Calculated properties

crystal, space group, system, functional, result
LuThRh6, Fm-3m, "wavelength: 633, thickness: 10", PBEsol, plasma energy (minimum over polarisation directions) 5.48 eV; width of the transparency window above the lowest plasmon 0.00 eV; reflectance at 633 nm 76 %; plasmonic quality factor −ε1/ε2 at 633 nm 1.02; CIELAB L* 87; color coordinate a* -7
Ca2Pt2Ge, C2/c, -, r2SCAN, plasma energy (minimum over polarisation directions) 2.32 eV
BaPd2Te2, I4/mmm, "wavelength: 633, thickness: 10", PBE, plasma energy (minimum over polarisation directions) 3.55 eV; width of the transparency window above the lowest plasmon 0.00 eV; reflectance at 633 nm 32 %; plasmonic quality factor −ε1/ε2 at 633 nm 0.00; CIELAB L* 64; color coordinate a* -1
KPt2B2, Cmcm, -, r2SCAN, plasma energy (minimum over polarisation directions) 1.08 eV; flat-surface solar absorptance 69 %; plasmonic quality factor −ε1/ε2 at 633 nm 0.00; reflectance at 633 nm 15 %; visible light transmission (VLT) at 10 nm film thickness 84 %
K2Cd3BH4, P3, -, r²SCAN+rVV10, plasma energy (minimum over polarisation directions) 0.16 eV; flat-surface solar absorptance 49 %; plasmonic quality factor −ε1/ε2 at 633 nm 0.05; reflectance at 633 nm 45 %; visible light transmission (VLT) at 10 nm film thickness 46 %; reflectivity difference ΔR between polarisations at λ = 633 nm 39 points
NaLi2Cu2S3, P-3m1, -, r2SCAN, plasma energy (minimum over polarisation directions) 0.26 eV; flat-surface solar absorptance 61 %; ratio of the second-largest to the largest principal plasma energy 1
NaCu2Se2, P42/m, "wavelength: 633, thickness: 10", r2SCAN, plasma energy (minimum over polarisation directions) 0.47 eV; reflectance at 633 nm 21 %; plasmonic quality factor −ε1/ε2 at 633 nm 0.00; CIELAB L* 53; color coordinate a* -2; CIELAB b* -2
SnNbS2, P63/mmc, -, r2SCAN, plasma energy (minimum over polarisation directions) 2.07 eV; flat-surface solar absorptance 50 %; plasmonic quality factor −ε1/ε2 at 633 nm 0.00; reflectance at 633 nm 45 %; visible light transmission (VLT) at 10 nm film thickness 44 %
Pd3Si, I4/mcm, "wavelength: 633, thickness: 10", PBEsol, plasma energy (minimum over polarisation directions) 2.29 eV; reflectance at 633 nm 62 %; plasmonic quality factor −ε1/ε2 at 633 nm 0.17; CIELAB L* 82; color coordinate a* -1; CIELAB b* 6
CsCu2S2, I4/mmm, -, r²SCAN+rVV10, plasma energy (minimum over polarisation directions) 1.12 eV; flat-surface solar absorptance 72 %; plasmonic quality factor −ε1/ε2 at 1064 nm 0.00; reflectance at 1064 nm 52 %; visible light transmission (VLT) at 10 nm film thickness 69 %; reflectivity difference ΔR between polarisations at λ = 1064 nm 62 points
KB2P2, Pmc21, -, r2SCAN, plasma energy (minimum over polarisation directions) 0.98 eV; flat-surface solar absorptance 53 %; plasmonic quality factor −ε1/ε2 at 633 nm 0.00; reflectance at 633 nm 55 %; visible light transmission (VLT) at 10 nm film thickness 96 %; reflectivity difference ΔR between polarisations at λ = 633 nm 68 points
Li4Zn3Ge, P-4m2, "wavelength: 633, thickness: 10", PBEsol, plasma energy (minimum over polarisation directions) 5.54 eV; ratio of the second-largest to the largest principal plasma energy 1; reflectance at 633 nm 42 %; plasmonic quality factor −ε1/ε2 at 633 nm 0.09; CIELAB L* 69; color coordinate a* 4